the reaction MoF2* → MoF* + F* on Mo(110) precovered with 8.0 N per nm² (1.12 nm² cell) was studied in r²SCAN+rVV10//rev-vdW-DF2 (remark: the same calculation in rev-vdW-DF2 missed its lab check on clean surfaces' barriers; the surface itself rearranges; only an estimate, as no saddle converged), where its reaction barrier measured from the adsorbed reactant equals 0.27 eV, its E_a,rev (from separately adsorbed products) equals 0.28 eV and its TS energy shift, covered minus clean surface, gas-referenced equals -0.49 eV.
Ag migration by the vacancy mechanism in rock-salt TiN (Fm-3m) (path: the lowest for long-range travel, on Ti's site, paired with a vacancy of Ti) was studied in DFT-PBEsol (remark: not checked against measurements), where its migration barrier equals 3.44 eV.
Within ωB97M-V//ωB97X-D3(BJ), the gas-phase dissociation ZnMe(OH)⁻ → ZnMe + OH⁻ (remark: not checked against measurements; more diffuse functions might bind the anion more; the ion is at best metastable) is found to have a ΔE of dissociation at 0 K of 2.40 eV.
the bond-breaking step that turns adsorbed NH₂ into adsorbed NH plus hydrogen adatom on Co/Si-terminated CoSi₂(110) was studied in rev-vdW-DF2, where its length of the breaking N-H bond in the transition state equals 1.45 Å, its TS imaginary mode frequency with a frozen slab (absolute value) equals 1444 cm-1, its Q_ads^TS (Bader, net) equals -1.17 e and its ΔZPE‡ (forward) equals -0.20 eV.